Relaxed structures from a DFT study of these cases:
- Ti on Si's site with added H near the interface of HfO2/SiO2 on Si0.75Ge0.25(001) strained to Si
- Ti on Si's site near the interface of HfO2/SiO2 on Si0.75Ge0.25(001) strained to Si

They can include metastable forms and reference structures, such as a clean host or a free molecule. Learned potentials proposed many of the starting structures, and made any amorphous part.

A periodic cell (Ge22H4Hf33O130Si99Ti, charge -1, net moment 1 μB), relaxed in r2SCAN:
289
Lattice="10.8885 0 0 0 10.8885 0 1.0626 -0.3853 38.1647" pbc="T T T"
O 2.874 2.741 0.062
O 8.345 8.114 0.116
Si 4.077 3.84 0.237
Si 9.503 9.257 0.218
Si 1.622 1.732 0.34
Si 2.028 7.045 0.31
Si 4.101 9.371 0.3
Si 7.234 6.968 0.42
Si 7.529 1.79 0.502
Si 9.171 3.558 0.5
Si 0.274 8.124 1.518
Ge 2.857 0.039 1.56
Si 8.539 0.036 1.648
Si 5.704 2.75 1.63
Si 3.103 5.489 1.647
Ge 5.621 8.167 1.653
Ge 0.102 2.746 1.776
Ge 8.335 5.377 1.75
Si 4.332 1.342 2.969
Ge 1.602 4.192 3.016
Si 9.845 6.772 2.988
Si 1.554 9.503 2.993
Ge 7.054 9.598 2.996
Si 6.943 4.077 3.149
Si 4.367 6.785 3.127
Si 9.797 1.281 3.182
Si 5.643 0 4.421
Ge 2.982 2.719 4.379
Si 8.377 2.701 4.438
Ge 8.434 8.143 4.373
Si 2.946 8.177 4.396
Si 0.255 5.493 4.458
Si 5.682 5.456 4.536
Si 0.289 10.834 4.48
Si 1.632 1.347 5.811
Si 7.006 1.361 5.771
Si 4.298 4.09 5.82
Si 9.777 4.081 5.784
Si 1.619 6.833 5.802
Si 4.317 9.487 5.831
Si 9.778 9.508 5.789
Si 7.067 6.819 5.851
Ge 8.385 -0.013 7.143
Si 3.001 0.026 7.187
Si 0.266 2.727 7.157
Ge 5.658 2.709 7.182
Ge 2.954 5.454 7.224
Si 8.463 5.473 7.167
Ge 0.223 8.146 7.195
Si 5.665 8.101 7.266
Si 9.813 1.344 8.5
Ge 7.072 4.135 8.543
Si 4.285 1.384 8.608
Si 1.586 4.064 8.589
Si 9.754 6.807 8.619
Ge 1.632 9.535 8.585
Si 7.02 9.535 8.567
Si 4.396 6.644 8.729
Si 11.05 -0.029 9.933
Si 5.719 0.065 9.92
Ge 8.452 2.691 9.889
Si 8.369 8.204 9.949
Si 3.064 2.871 9.958
Si 11.152 5.468 9.953
Ge 3.016 8.124 10.007
Si 5.722 5.215 10.183
Si 1.613 1.399 11.054
Si 6.921 1.549 11.314
Si 9.738 4.144 11.257
Si 7.021 6.833 11.279
Si 4.425 9.571 11.283
Si 1.567 6.817 11.398
Si 9.625 9.616 11.369
Si 5.552 3.418 12.051
Ge 3.006 0.098 12.511
Ge 11.066 2.672 12.525
Ti 3.172 2.931 12.61
Si 3.011 5.508 12.722
Ge 8.408 5.549 12.689
Si 11.076 8.268 12.678
Si 8.216 0.117 12.771
Ge 5.68 8.175 12.761
Si 6.872 4.182 13.942
Si 1.614 9.678 13.88
Ge 1.402 4.226 13.953
Si 4.368 1.4 14.102
Si 9.707 1.385 14.056
Si 9.726 6.97 14.086
Si 4.162 6.942 14.211
Ge 6.958 9.604 14.346
Si 2.543 2.516 15.224
Si 8.553 3.062 15.216
Si 0.467 0.23 15.3
Si 10.76 5.303 15.299
Si 5.821 5.784 15.383
Si 3.195 8.805 15.363
Si 4.968 10.462 15.452
Si 8.185 7.904 15.62
O 1.441 1.453 15.806
O 9.611 4.215 15.788
O 7.026 6.789 15.872
H 0.7 5.8 16.413
O 7.985 2.319 16.573
O 3.019 3.324 16.557
O 11.111 10.26 16.693
O 5.181 5.321 16.826
O 2.391 8.646 16.831
H 5.248 -0.004 16.858
O 8.825 8.106 17.141
Si 1.199 9.382 17.663
Si 7.8 2.709 18.125
Si 2.541 3.415 18.095
O 1.009 3.994 18.21
O 9.958 5.93 18.192
O 6.385 3.485 18.25
Si 5.274 4.657 18.274
Si 9.717 7.525 18.364
O 11.146 8.282 18.397
O 9.178 3.458 18.607
O 2.643 1.947 18.749
O 3.757 4.282 18.765
Si 10.439 4.49 18.784
O 1.897 10.298 18.811
O 7.527 1.407 19.03
O 5.887 5.625 19.437
Si 2.016 0.783 19.654
O 8.948 7.761 19.811
O 11.404 1.298 20.038
O 6.65 10.056 20.126
Si 7.517 0.535 20.374
O 10.675 4.702 20.365
O 9.098 0.23 20.655
Si 6.353 5.194 20.931
O 2.88 0.58 21.007
Si 10.366 1.03 21.219
O 7.798 4.536 21.212
Si 9.158 7.993 21.399
Hf 5.977 8.783 21.445
O 5.254 4.159 21.571
O 7.016 1.235 21.742
O 6.357 6.653 21.67
O 3.219 5.756 21.816
O 10.326 8.95 21.782
Hf 9.678 4.457 21.975
O 10.003 2.41 22.07
O 4.129 8.224 22.051
O 9.29 6.574 22.241
O 7.817 8.567 22.231
O 2.82 3.142 22.308
Si 3.861 4.362 22.332
O 1.527 7.699 22.306
O 11.053 0.285 22.488
Si 2.988 7.181 22.528
O 5.379 10.264 22.71
Hf 3.11 1.03 22.91
O 11.262 4.807 23.295
Hf 0.675 9.235 23.287
O 2.572 9.955 23.437
Hf 7.549 6.623 23.49
Hf 6.553 0.851 23.642
O 4.867 1.94 23.713
O 1.574 1.813 23.891
O 3.818 4.589 23.994
O 6.442 4.99 23.973
Hf 10.417 1.537 24.111
O 8.384 1.967 24.145
O 8.832 4.854 24.109
O 3.319 7.196 24.202
O 5.854 7.598 24.21
Hf 1.822 3.826 24.32
Hf 4.424 9.188 24.271
O 11.44 7.824 24.818
Hf 10.406 6.027 24.879
O 8.707 7.442 24.941
O 10.621 10.597 24.887
O 6.21 10.146 25.02
Hf 5.014 5.906 25.14
O 3.701 0.32 25.218
Hf 7.477 3.592 25.164
O 10.978 3.065 25.412
O 1.357 5.474 25.614
O 6.552 1.664 25.672
Hf 4.516 2.18 25.856
O 2.696 3.006 26.047
O 5.563 3.996 26.088
Hf 2.137 7.308 26.162
O 3.698 8.761 26.178
O 6.683 6.257 26.478
O 3.736 6.01 26.662
O 8.591 9.758 26.669
O 9.772 5.987 26.759
Hf 6.808 -0.251 26.885
Hf 8.283 7.572 26.935
Hf 10.51 10.409 26.943
O 1.445 0.764 27.003
O 1.267 9.11 27.024
O 7.977 3.742 27.055
Hf 3.01 10.461 27.06
O 9.912 1.44 27.183
Hf 0.928 2.705 27.309
O 4.676 0.888 27.501
O 6.475 8.818 27.701
Hf 6.496 4.903 28.047
O 1.929 6.893 28.224
O 9.958 7.934 28.174
O 7.251 1.126 28.324
O 10.375 3.902 28.349
Hf 8.864 2.482 28.528
O 2.228 3.783 28.47
O 4.892 3.668 28.623
Hf 3.368 5.464 28.651
O 8.01 6.159 28.702
Hf 9.944 5.843 28.905
O 5.212 6.386 28.996
O 2.763 9.708 29.024
O 10.609 10.323 29.026
Hf 0.82 8.498 29.134
Hf 5.587 1.868 29.355
O 0.916 1.858 29.5
Hf 5.756 8.325 29.539
O 7.291 3.456 29.555
O 5.403 10.481 29.815
O 3.718 1.496 30.043
O 11.058 6.922 30.265
O 9.267 1.862 30.419
Hf 2.35 2.96 30.352
O 2.892 5.101 30.534
O 7.373 8.197 30.516
Hf 10.893 0.477 30.738
Hf 3.599 10.353 30.678
O 9.534 4.649 30.888
O 4.399 8.462 31.04
O 0.907 9.346 31.04
O 5.845 2.489 31.389
Hf 7.922 3.228 31.55
O 1.94 0.839 31.753
O 1.049 3.67 31.807
Si 10.57 4.486 32.111
Si 7.705 8.39 32.087
O 3.5 3.367 32.22
O 7.07 4.914 32.226
O 9.167 7.828 32.346
Hf 11.16 7.855 32.305
O 9.876 0.082 32.428
O 2.389 7.196 32.412
O 7.46 9.937 32.462
Hf 2.508 5.167 32.62
Si 4.828 2.585 32.669
O 7.8 1.688 32.776
O 11.229 5.797 32.773
O 6.497 7.575 32.904
O 3.201 9.82 32.851
O 4.255 1.097 33.022
Si 8.404 0.231 33.078
Si 2.74 0.46 33.144
O 4.723 5.929 33.092
Hf 4.048 7.934 33.119
O 9.75 3.568 33.207
Si 6.373 5.922 33.246
O 5.44 3.298 34.001
O 11.189 8.706 34.09
O 1.921 0.764 34.462
O 2.442 5.175 34.576
O 8.263 0.045 34.698
O 7.185 5.826 34.657
Si 9.977 3.415 34.876
O 3.412 7.587 34.968
O 11.507 2.866 35.201
O 8.783 2.486 35.401
O 9.636 4.897 35.406
O 9.258 7.452 35.389
O 3.488 2.525 35.467
Si 5.117 2.775 35.536
Si 10.756 8.12 35.529
Si 1.957 1.943 35.592
Si 8.489 6.043 35.622
Si 2.44 6.423 35.608
Si 7.806 1.216 35.718
O 6.193 1.536 35.652
O 11.817 6.948 35.864
O 5.463 3.764 36.782
O 10.831 9.188 36.775
O 1.871 1.251 37.048
O 2.852 5.853 37.07
O 7.884 5.962 37.122
O 8.136 0.757 37.216
H 10.716 3.603 37.336
H 5.817 9.558 37.255
O 4.054 7.886 37.971

A periodic cell (Ge22H4Hf33O130Si99Ti), relaxed in HSE06:
289
Lattice="10.8885 0 0 0 10.8885 0 1.0626 -0.3853 38.1647" pbc="T T T"
O 2.838 2.759 0.093
O 8.309 8.133 0.143
Si 4.041 3.855 0.223
Si 9.473 9.265 0.203
Si 1.595 1.74 0.332
Si 1.997 7.062 0.289
Si 4.066 9.389 0.278
Si 7.202 6.98 0.405
Si 7.496 1.796 0.492
Si 9.132 3.56 0.494
Ge 2.827 0.053 1.545
Si 0.242 8.136 1.494
Si 8.512 0.046 1.631
Si 5.671 2.772 1.601
Si 3.065 5.505 1.629
Ge 5.582 8.178 1.629
Ge 8.299 5.385 1.735
Ge 0.061 2.747 1.764
Si 4.296 1.377 2.93
Ge 1.552 4.212 2.986
Si 9.81 6.788 2.952
Si 1.513 9.516 2.963
Ge 7.016 9.613 2.963
Si 6.903 4.082 3.123
Si 4.329 6.799 3.104
Si 9.76 1.284 3.17
Ge 2.931 2.737 4.341
Ge 8.403 8.157 4.334
Si 5.612 0.047 4.359
Si 8.335 2.708 4.408
Si 0.197 5.507 4.424
Si 2.904 8.195 4.356
Si 5.643 5.462 4.5
Si 0.254 10.835 4.46
Si 6.978 1.362 5.744
Si 9.719 4.095 5.749
Si 1.561 6.853 5.745
Si 4.278 9.556 5.737
Si 1.588 1.364 5.779
Si 4.25 4.105 5.776
Si 7.039 6.818 5.795
Si 9.741 9.513 5.767
Si 2.959 0.037 7.145
Ge 8.361 -0.002 7.131
Si 0.197 2.731 7.109
Ge 5.607 2.713 7.126
Si 5.652 8.195 7.105
Ge 2.898 5.485 7.154
Si 8.409 5.473 7.151
Ge 11.066 8.143 7.168
Si 9.765 1.368 8.501
Si 1.502 4.102 8.505
Ge 6.994 4.123 8.513
Si 4.313 6.86 8.502
Si 7.006 9.497 8.517
Ge 1.567 9.567 8.539
Si 4.284 1.363 8.56
Si 9.717 6.793 8.595
Si 2.902 2.788 9.833
Si 5.681 -0.023 9.867
Si 11.049 0.006 9.919
Ge 8.384 2.709 9.904
Si 11.086 5.44 9.947
Si 5.632 5.516 9.877
Si 8.355 8.176 9.94
Ge 2.962 8.182 9.961
Si 1.576 1.395 11.144
Si 4.219 4.204 11.197
Si 7.073 1.233 11.268
Si 9.695 4.105 11.29
Si 1.548 6.81 11.327
Si 6.98 6.815 11.284
Si 9.699 9.537 11.349
Si 4.384 9.568 11.293
Ge 3.027 0.154 12.547
Ge 11.055 2.647 12.543
Ti 5.633 2.717 12.662
Ge 8.307 5.445 12.71
Si 2.973 5.531 12.693
Ge 5.682 8.177 12.746
Si 11.095 8.184 12.694
Si 8.335 -0.038 12.808
Ge 1.583 4.048 13.873
Si 1.674 9.61 13.873
Si 9.76 1.313 14.065
Si 9.736 6.827 14.086
Si 4.246 6.879 14.181
Si 4.343 1.298 14.273
Si 6.985 4.089 14.278
Ge 7.032 9.504 14.349
Si 10.95 5.202 15.229
Si 0.535 0.167 15.298
Si 2.612 2.478 15.27
Si 8.752 2.975 15.358
Si 3.243 8.71 15.354
Si 5.859 5.78 15.491
Si 5.048 10.311 15.477
Si 8.26 7.839 15.64
O 1.487 1.406 15.774
O 9.889 4.074 15.825
O 7.027 6.824 15.945
H 0.824 5.839 16.324
O 3.017 3.317 16.596
O 8.216 2.189 16.688
O 11.188 10.209 16.687
O 2.449 8.595 16.818
O 5.111 5.421 16.894
H 5.319 10.667 16.899
O 8.924 8.087 17.124
Si 1.275 9.344 17.672
O 6.472 3.542 18.035
Si 2.578 3.386 18.145
Si 7.862 2.72 18.172
O 10.042 5.92 18.165
O 1.063 3.991 18.275
Si 5.314 4.641 18.283
Si 9.792 7.505 18.372
O 11.22 8.259 18.409
O 9.212 3.491 18.673
O 2.664 1.908 18.761
O 3.829 4.207 18.8
Si 10.494 4.504 18.826
O 1.979 10.266 18.802
O 7.451 1.508 19.133
O 5.951 5.551 19.46
Si 2.055 0.742 19.674
O 9.005 7.739 19.798
O 11.434 1.229 20.04
O 6.648 10.073 20.135
Si 7.515 0.542 20.412
O 10.701 4.748 20.397
O 9.107 0.245 20.611
O 2.909 0.559 21.027
Si 6.368 5.176 20.979
Si 10.376 1.013 21.214
O 7.804 4.521 21.27
Si 9.181 7.976 21.394
Hf 5.982 8.789 21.456
O 5.258 4.154 21.603
O 6.358 6.651 21.673
O 7.053 1.202 21.802
O 3.229 5.753 21.834
O 10.34 8.936 21.783
Hf 9.695 4.451 21.999
O 4.14 8.22 22.044
O 10.026 2.401 22.052
O 9.299 6.566 22.242
O 7.833 8.55 22.204
O 2.834 3.139 22.333
O 1.544 7.701 22.313
Si 3.866 4.363 22.359
O 11.03 0.268 22.497
Si 3.002 7.183 22.535
O 5.398 10.249 22.739
Hf 3.121 1.026 22.935
O 11.261 4.796 23.319
Hf 0.686 9.228 23.295
O 2.582 9.951 23.447
Hf 7.559 6.626 23.493
Hf 6.564 0.838 23.688
O 4.875 1.926 23.736
O 1.571 1.81 23.883
O 3.822 4.593 24.013
O 6.454 5 23.99
Hf 10.423 1.534 24.11
O 8.838 4.857 24.114
O 8.392 1.977 24.163
O 3.333 7.204 24.207
O 5.863 7.598 24.215
Hf 1.827 3.82 24.341
Hf 4.43 9.184 24.29
O 11.448 7.82 24.824
Hf 10.409 6.026 24.894
O 8.712 7.432 24.949
O 10.624 10.603 24.896
O 6.206 10.144 25.055
O 3.699 0.32 25.23
Hf 7.483 3.598 25.178
Hf 5.025 5.907 25.154
O 10.99 3.052 25.421
O 1.359 5.474 25.621
O 6.56 1.667 25.689
Hf 4.522 2.178 25.868
O 2.699 2.996 26.055
O 5.568 3.996 26.095
Hf 2.141 7.306 26.173
O 3.694 8.764 26.189
O 6.683 6.255 26.492
O 3.739 6.015 26.671
O 8.595 9.755 26.684
O 9.772 5.985 26.769
Hf 6.812 -0.257 26.916
Hf 8.286 7.568 26.946
Hf 10.514 10.416 26.95
O 1.444 0.76 27.018
O 1.267 9.109 27.034
O 7.971 3.742 27.073
Hf 3.006 10.459 27.073
O 9.916 1.443 27.205
Hf 0.923 2.698 27.321
O 4.679 0.887 27.509
O 6.491 8.81 27.721
Hf 6.497 4.905 28.059
O 1.929 6.889 28.229
O 9.96 7.92 28.184
O 7.248 1.126 28.342
O 10.373 3.9 28.361
Hf 8.86 2.485 28.54
O 2.228 3.772 28.48
O 4.894 3.668 28.631
Hf 3.364 5.455 28.653
O 8.01 6.16 28.708
Hf 9.943 5.843 28.908
O 5.203 6.384 29.007
O 2.758 9.704 29.034
O 10.608 10.314 29.029
Hf 0.818 8.496 29.136
Hf 5.583 1.868 29.36
O 0.909 1.853 29.517
O 7.285 3.451 29.569
Hf 5.756 8.32 29.55
O 5.392 10.47 29.807
O 3.718 1.494 30.057
O 11.053 6.921 30.271
O 9.255 1.857 30.428
Hf 2.344 2.955 30.36
O 2.882 5.09 30.536
O 7.368 8.201 30.532
Hf 10.881 0.47 30.741
Hf 3.598 10.352 30.681
O 9.531 4.633 30.91
O 0.889 9.342 31.042
O 4.401 8.468 31.054
O 5.843 2.478 31.401
Hf 7.917 3.223 31.557
O 1.935 0.828 31.758
O 1.052 3.669 31.82
Si 10.573 4.477 32.124
Si 7.704 8.392 32.097
O 3.499 3.37 32.219
O 7.063 4.907 32.24
Hf 11.151 7.846 32.298
O 9.869 0.08 32.434
O 2.389 7.196 32.417
O 9.162 7.83 32.356
O 7.456 9.935 32.478
Hf 2.506 5.17 32.614
Si 4.818 2.581 32.668
O 7.803 1.689 32.791
O 11.232 5.793 32.772
O 6.498 7.574 32.911
O 3.204 9.823 32.857
O 4.241 1.101 33.035
Si 8.401 0.23 33.082
Si 2.733 0.456 33.147
O 4.724 5.936 33.1
Hf 4.048 7.936 33.118
O 9.762 3.567 33.23
Si 6.371 5.924 33.247
O 5.42 3.293 34.005
O 11.18 8.696 34.09
O 1.91 0.766 34.461
O 2.433 5.184 34.575
O 8.254 0.045 34.704
O 7.181 5.828 34.659
Si 9.975 3.411 34.889
O 3.412 7.593 34.973
O 11.501 2.864 35.23
O 8.788 2.477 35.42
O 9.62 4.885 35.431
O 9.258 7.441 35.403
O 3.478 2.511 35.486
Si 5.102 2.77 35.53
Si 10.751 8.116 35.522
Si 1.946 1.936 35.591
Si 8.48 6.04 35.619
Si 2.437 6.433 35.595
Si 7.798 1.218 35.712
O 6.188 1.546 35.66
O 11.821 6.962 35.881
O 5.433 3.761 36.782
O 10.805 9.187 36.772
O 1.859 1.24 37.048
O 2.843 5.86 37.064
O 7.862 5.974 37.117
O 8.11 0.758 37.218
H 5.782 9.576 37.237
H 10.688 3.609 37.34
O 4.01 7.913 37.972

A periodic cell (Ge22H4Hf33O130Si99Ti, charge -1, net moment 1 μB), relaxed in HSE06:
289
Lattice="10.8885 0 0 0 10.8885 0 1.0626 -0.3853 38.1647" pbc="T T T"
O 2.843 2.76 0.071
O 8.316 8.131 0.124
Si 4.043 3.858 0.227
Si 9.476 9.267 0.207
Si 1.601 1.742 0.337
Si 2.002 7.066 0.298
Si 4.071 9.388 0.282
Si 7.207 6.984 0.41
Si 7.5 1.798 0.498
Si 9.136 3.562 0.497
Ge 2.833 0.054 1.548
Si 0.247 8.14 1.498
Si 8.514 0.046 1.635
Si 5.674 2.774 1.6
Si 3.068 5.506 1.633
Ge 5.588 8.181 1.635
Ge 8.305 5.388 1.737
Ge 0.068 2.752 1.767
Si 4.303 1.382 2.932
Ge 1.559 4.214 2.995
Si 9.816 6.791 2.956
Si 1.518 9.519 2.967
Ge 7.022 9.614 2.971
Si 6.907 4.083 3.123
Si 4.334 6.799 3.108
Si 9.766 1.286 3.172
Ge 2.94 2.739 4.348
Ge 8.41 8.159 4.342
Si 5.619 0.054 4.364
Si 8.338 2.709 4.409
Si 0.203 5.512 4.429
Si 2.909 8.197 4.359
Si 5.648 5.46 4.502
Si 0.259 10.838 4.464
Si 9.722 4.097 5.75
Si 4.283 9.562 5.736
Si 1.596 1.366 5.781
Si 6.985 1.365 5.753
Si 4.257 4.107 5.786
Si 7.044 6.816 5.796
Si 1.567 6.856 5.752
Si 9.748 9.516 5.774
Si 2.965 0.04 7.149
Ge 8.37 0 7.141
Si 0.203 2.734 7.104
Ge 5.616 2.717 7.138
Si 5.658 8.199 7.096
Ge 2.903 5.489 7.164
Si 8.414 5.474 7.155
Ge 11.074 8.148 7.178
Si 9.779 1.377 8.504
Si 1.502 4.099 8.508
Ge 7.007 4.127 8.525
Si 4.324 6.873 8.501
Si 7.007 9.491 8.515
Si 4.29 1.36 8.567
Si 9.722 6.794 8.603
Ge 1.576 9.572 8.55
Si 2.91 2.799 9.833
Si 5.702 -0.022 9.865
Si 11.059 0.014 9.931
Ge 8.387 2.692 9.908
Si 5.628 5.522 9.872
Si 8.359 8.179 9.947
Si 11.09 5.441 9.956
Ge 2.972 8.186 9.973
Si 1.595 1.4 11.155
Si 4.245 4.191 11.186
Si 7.036 1.269 11.269
Si 9.693 4.103 11.292
Si 1.551 6.814 11.341
Si 6.983 6.811 11.287
Si 4.393 9.583 11.299
Si 9.699 9.547 11.362
Ge 11.063 2.652 12.546
Ge 3.049 0.168 12.573
Ti 5.634 2.742 12.732
Ge 8.31 5.444 12.724
Si 2.994 5.52 12.665
Ge 5.687 8.179 12.747
Si 11.096 8.193 12.704
Si 8.319 -0.008 12.78
Ge 1.616 4.04 13.867
Si 1.68 9.62 13.876
Si 9.746 1.326 14.061
Si 9.742 6.824 14.092
Si 4.255 6.859 14.172
Si 4.338 1.282 14.325
Si 7.026 4.124 14.33
Ge 7.035 9.529 14.338
Si 10.988 5.206 15.227
Si 0.522 0.178 15.297
Si 2.602 2.448 15.286
Si 3.244 8.685 15.345
Si 8.789 3.014 15.375
Si 5.896 5.807 15.503
Si 5.037 10.282 15.496
Si 8.263 7.87 15.635
O 1.424 1.44 15.815
O 9.965 4.066 15.875
O 6.997 6.912 15.994
H 0.867 5.86 16.312
O 3.006 3.324 16.603
O 8.259 2.207 16.709
O 11.184 10.202 16.688
O 2.445 8.575 16.82
O 5.126 5.44 16.905
H 5.321 10.575 16.932
O 8.94 8.114 17.128
Si 1.28 9.342 17.659
Si 2.585 3.398 18.146
O 6.483 3.548 18.062
Si 7.879 2.734 18.176
O 10.047 5.938 18.173
O 1.074 4.005 18.307
Si 5.321 4.651 18.279
Si 9.8 7.525 18.366
O 11.227 8.275 18.436
O 9.215 3.511 18.716
O 2.674 1.925 18.781
O 3.839 4.214 18.808
Si 10.502 4.523 18.826
O 1.989 10.27 18.792
O 7.472 1.519 19.143
O 5.952 5.559 19.471
Si 2.058 0.742 19.659
O 9.01 7.747 19.806
O 11.435 1.226 20.037
O 6.654 10.083 20.143
Si 7.522 0.553 20.414
O 10.706 4.778 20.404
O 9.107 0.243 20.638
O 2.903 0.558 21.025
Si 6.363 5.178 20.982
Si 10.385 1.016 21.213
O 7.8 4.532 21.298
Si 9.182 7.979 21.396
Hf 5.985 8.788 21.445
O 5.257 4.153 21.613
O 6.347 6.65 21.686
O 7.05 1.214 21.804
O 3.229 5.759 21.841
O 10.33 8.943 21.81
Hf 9.7 4.458 21.989
O 10.035 2.404 22.056
O 4.144 8.226 22.067
O 7.827 8.544 22.206
O 2.827 3.146 22.336
O 9.305 6.571 22.255
O 1.545 7.709 22.32
Si 3.864 4.366 22.36
O 11.05 0.277 22.498
Si 3.002 7.187 22.542
O 5.411 10.244 22.738
Hf 3.113 1.03 22.923
O 11.26 4.799 23.325
Hf 0.688 9.236 23.301
Hf 7.558 6.621 23.49
O 2.587 9.958 23.455
Hf 6.563 0.84 23.683
O 4.869 1.922 23.733
O 1.575 1.816 23.893
O 3.821 4.592 24.017
O 6.451 4.996 23.998
Hf 10.425 1.541 24.106
O 8.837 4.86 24.126
O 8.395 1.978 24.167
O 3.33 7.202 24.215
O 5.864 7.593 24.229
Hf 1.827 3.825 24.344
Hf 4.436 9.183 24.286
O 11.448 7.827 24.831
Hf 10.407 6.032 24.891
O 10.624 10.61 24.897
O 8.707 7.435 24.951
O 6.208 10.145 25.056
O 3.702 0.321 25.243
Hf 7.486 3.6 25.18
Hf 5.025 5.906 25.159
O 10.99 3.053 25.425
O 1.357 5.479 25.625
O 6.558 1.669 25.687
Hf 4.52 2.178 25.863
O 2.699 3 26.061
O 5.569 3.997 26.105
Hf 2.142 7.309 26.174
O 3.695 8.765 26.191
O 6.682 6.259 26.499
O 3.737 6.016 26.675
O 8.596 9.76 26.686
O 9.772 5.991 26.77
Hf 6.813 -0.251 26.914
Hf 8.286 7.571 26.945
O 1.446 0.763 27.022
O 1.268 9.113 27.038
Hf 10.516 10.42 26.95
O 7.972 3.745 27.076
Hf 3.01 10.461 27.074
O 9.918 1.446 27.21
Hf 0.925 2.7 27.323
O 4.681 0.895 27.513
O 6.489 8.818 27.723
Hf 6.498 4.908 28.062
O 1.931 6.894 28.232
O 9.961 7.926 28.185
O 7.249 1.132 28.343
O 10.374 3.904 28.362
Hf 8.861 2.49 28.542
O 2.227 3.778 28.483
O 4.894 3.677 28.642
Hf 3.366 5.46 28.657
O 8.012 6.163 28.711
Hf 9.944 5.848 28.907
O 5.204 6.39 29.01
O 2.761 9.707 29.04
O 10.61 10.319 29.031
Hf 0.819 8.5 29.138
Hf 5.583 1.873 29.361
O 0.911 1.858 29.519
O 7.286 3.454 29.571
Hf 5.755 8.326 29.551
O 5.395 10.477 29.812
O 3.718 1.499 30.057
O 11.055 6.923 30.271
O 9.258 1.861 30.429
Hf 2.346 2.96 30.362
O 2.882 5.094 30.539
O 7.368 8.205 30.531
Hf 10.882 0.474 30.742
Hf 3.601 10.359 30.686
O 9.533 4.637 30.91
O 0.887 9.345 31.045
O 4.403 8.473 31.056
O 5.842 2.484 31.402
Hf 7.918 3.228 31.56
O 1.935 0.83 31.758
O 1.052 3.671 31.821
Si 10.572 4.48 32.125
Si 7.705 8.394 32.096
O 3.498 3.372 32.221
O 7.064 4.912 32.238
Hf 11.152 7.85 32.304
O 9.869 0.085 32.434
O 2.389 7.199 32.417
O 9.163 7.83 32.351
O 7.459 9.938 32.476
Hf 2.505 5.172 32.62
Si 4.819 2.584 32.67
O 7.801 1.689 32.785
O 11.232 5.795 32.772
O 6.499 7.578 32.91
O 3.203 9.825 32.857
O 4.241 1.101 33.026
Si 8.401 0.233 33.084
Si 2.733 0.459 33.148
O 4.725 5.94 33.099
Hf 4.047 7.938 33.122
O 9.759 3.569 33.228
Si 6.373 5.928 33.249
O 5.422 3.294 34.004
O 11.176 8.704 34.089
O 1.909 0.768 34.461
O 2.437 5.19 34.575
O 8.252 0.05 34.703
O 7.182 5.831 34.658
Si 9.975 3.414 34.891
O 3.411 7.597 34.971
O 11.502 2.866 35.221
O 8.784 2.48 35.41
O 9.62 4.891 35.423
O 9.257 7.445 35.392
O 3.478 2.514 35.473
Si 5.102 2.773 35.535
Si 10.749 8.123 35.525
Si 1.948 1.938 35.594
Si 8.48 6.045 35.624
Si 2.436 6.437 35.601
Si 7.797 1.221 35.718
O 6.187 1.547 35.656
O 11.818 6.963 35.866
O 5.435 3.768 36.778
O 10.81 9.192 36.77
O 1.862 1.243 37.047
O 2.84 5.867 37.065
O 7.863 5.978 37.116
O 8.116 0.762 37.216
H 5.785 9.573 37.237
H 10.681 3.601 37.334
O 4.018 7.911 37.965
